Calculated properties

We ran DFT (r2SCAN) on chalcopyrite SnMgSb2 (remark: without LO-TO splitting) and found that its highest Γ-point phonon frequency is 256 cm^-1.
When Ga2In2N3As in #8 is calculated with DFT (PBEsol), the S-wave velocity of the polycrystalline material is 2.636 km s⁻¹ and the elastic Debye temperature θ_D is 349.6 K.
When the tantalum manganese silicide Ta2Mn3Si in #166 is calculated with DFT (PBEsol), the S-wave velocity of the polycrystalline material is 3.203 km s⁻¹ and the elastic Debye temperature θ_D is 453.2 K.
When the magnesium mercury zinc selenide Mg2HgZn2Se5 in #160 (+3% uniaxial strain along [11-20], other dimensions held) is calculated with PET-OMat-S+D3(BJ) (machine-learned potential), the lowest zone-center optical phonon frequency (negative if imaginary) is 21.31 cm^-1.
We ran DFT (PBEsol) on the ruthenium nickel germanide RuNiGe2 in #123 and found that its mean atomic volume is 13.0 A^3/atom.
We ran DFT (PBEsol) on the cadmium telluride CdTe (+1% uniaxial strain along [001]) and found that its E_strain is 0.199 meV per atom and its stress along the uniaxial loading direction (positive for tension) is 0.247 GPa.
We ran DFT (r2SCAN) on the Ti-Pt-Ag compound TiPtAg in #129 (remark: without LO-TO splitting) and found that its highest Γ-point phonon frequency is 258 cm^-1.
We ran BLYP on the magnesium cadmium zinc oxide Mg2CdZnO4 in #115 (-0.5% uniaxial strain along [001]) and found that its E_strain is 0.075 meV per atom and its stress along the uniaxial loading direction (positive for tension) is -0.275 GPa.